DFT results

According to r²SCAN+rVV10, h-BN monolayer (free-standing) with a four-atom hole from one N and its three neighbours, 6 rim atoms each holding one H, plus one Br atom (remark: the atom probably desorbs more easily than it passes) has a zero-point correction to the translocation barrier relative to the initial adsorption site of 0.01 eV.